At the HSE06+D3 level, a sheet of In3GaSe3S (Pmc21) (1 layer) (remark: doubtful) shows an ionization energy of 6.55 eV. At the r2SCAN level, a neutral scandium vacancy (site 2 of 5) in monoclinic AlN7Sc5Y (Cm) (28-atom host supercell, chemical potentials taken from the elemental phases) shows a formation energy of 10.25 eV. According to PET-OMat-S (machine-learned potential), an arsenic dopant on a selenium site (site 4 of 4) in orthorhombic Mo3ReSe8 (Imm2) (sublattice concentration 1/16) (remark: doubtful: it includes the strain energy of another functional's geometry) has a substitution energy of 0.24 eV. According to PET-MAD-S 1.6 (machine-learned potential), monoclinic C2NSi3W6 (P2) has a transverse speed of sound in a polycrystal of 2.979 km/s and an elastic Debye temperature of 422.6 K. At the OFR2 level, monoclinic Hf4S5Se2Te (Cm) (remark: doubtful: the average over energy may be far from the value at the Fermi level itself, and can even change the other way) shows a density of states within about 0.4 eV of the Fermi level of 0.129 states/eV per atom. According to PBEsol+SOC, tetragonal B2Co2Pr (I4/mmm) has a net magnetic moment of 0.35 μB/atom. Experimentally, it has a saturation moment per atom of 0.6 μB. According to HSE06, AuIn8 (I4/mmm) (remark: doubtful: it includes the strain energy of another functional's geometry) has a formation energy of -0.01 eV/atom. At the LDA level, the (100) tetragonal CoNi2W surface (I4/mmm) (7.0 Å thick) shows a density of states within about 0.2 eV of the Fermi level of 1.154 states/eV per atom. According to HSE06, a substitutional beryllium impurity (site 2 of 2) in tetragonal germanium (P4_32_12) (sublattice concentration 1/24) (remark: doubtful: it includes the strain energy of another functional's geometry) has a substitution energy of 2.14 eV. According to r2SCAN, a neutral oxygen interstitial in rhombohedral Ru3Te8 (R-3) (simulation box of 33 atoms) has a largest shift of a host atom of 0.196 Å. At the SOGGA level, neutral interstitial platinum in triclinic Pt4SbSrZn (P-1) (simulation box of 42 atoms) shows a density of states within about 0.4 eV of the Fermi level of 0.335 states/eV per atom. At the MACE-MPA-0 (machine-learned potential) level, tetragonal CoCuNi (P4mm) shows a bulk modulus of 183 GPa. According to BEEF-vdW, monoclinic AgCu4Zn8 (C2/m) has a density of states within about 0.4 eV of the Fermi level of 0.207 states/eV per atom. According to PBEsol, MgNi2Te3 (P6322) has a calculated band gap of 0.00 eV. At the r²SCAN+D3(BJ)-ATM+SOC level, a zinc dopant on a silver site (site 1 of 2) in tetragonal Ag2BeSiTe4 (I-4) (sublattice concentration 1/16) (remark: doubtful: it includes the strain energy of another functional's geometry) shows a substitution energy of 0.56 eV. According to r2SCAN, a neutral aluminum-on-carbon antisite in hexagonal Al2C (P6_3/mmc) (simulation box of 54 atoms) has a mean outward shift of the defect site's first shell of neighbours of 0.360 Å and a largest shift of a host atom of 0.362 Å. At the LDA level, a (100) slab of nickel disulfide (slab thickness of about 9 Å) shows a work function of 5.12 eV. According to HSE06, monoclinic LuPo6Rb3Sc2 (C2/m) has a bulk modulus of 27 GPa. At the r2SCAN level, orthorhombic MoN2V (Pmm2) shows a volume of 9.3 Å³/atom. At the r2SCAN level, the (100) tetragonal Ag3In surface (I4/mmm) (4.2 Å thick) (remark: doubtful) shows a density of states within about 0.2 eV of the Fermi level of 0.285 states/eV per atom. According to HSE06, Re substituting for V in zircon-type ScVO4 (I41/amd) (1 in 8) has a lattice constant a of 6.778 Å, a lattice constant c of 6.158 Å, a mean distance from the doped site to its 4 nearest neighbours of 1.817 Å and a change in volume per atom of 1.078 %. According to r2SCAN, the (11-20) surface of HfZrN2 (P63/mmc) (7.9 Å film) has a surface energy of 2.72 J/m2. At the PBEsol level, a gadolinium dopant on a calcium site in cubic pyrochlore calcium pyrotantalate (sublattice concentration 1/8) (remark: doubtful) shows a net spin moment of the cell of 6.445 μB and a largest spin moment on one atom of 6.800 μB. According to r2SCAN, tetragonal CoCuLaP2 (I-4m2) (remark: doubtful: it relaxed to a cell whose proportions differ from the given one's by over 8%) has a lowest optical phonon at the zone centre (negative if imaginary) of 97.63 cm⁻¹.